DFT results

## CePtBi [F-43m], (310) surface
r2SCAN results
surface energy: 0.97 J/m2

## Sc5AsSe5 [C2/m]
r2SCAN results
bulk modulus: 75 GPa

## orthorhombic GeRh₄ [Cmmm]
r2SCAN results
density: 10.76 g/cm³
energy above competing phases: 193 meV/atom
cohesive energy: 5.22 eV/atom
states at Fermi level: 1.18 per eV per atom

## monoclinic GdI₆Na₃ [C2]
HSE06 results
computed band gap: 4.11 eV

## rhombohedral BLaN₂ [R-3c]
r2SCAN results
magnetic moment: 0.00 μB/atom

## Sr15ZnGe16O48 [Cm]
r2SCANh results
magnetic moment: 0.00 μB/atom

## BaSr3Sb2O [I4mm]
HSE06 results
computed band gap: 1.34 eV

## InAl35As36 [P-3m1], no spin
r2SCAN results
volume: 18.2 Å³/atom